crystal & space group & system & functional & remark & result \\
\hline
Zr3Te (zirconium telluride) & P4/mmm, tetragonal & (110) surface, 5.2 Å thick layer & HSE06 & doubtful: it includes the strain energy of another functional's geometry & surface energy 1.3 J/m² \\
Mg-Y-Ru compound Mg7Y3Ru & P6_3/mmc, hexagonal & Ta_{Y}, site fraction 1/12 & mBEEF & - & density of states within about 0.4 eV of the Fermi level 0.616 states/eV per atom \\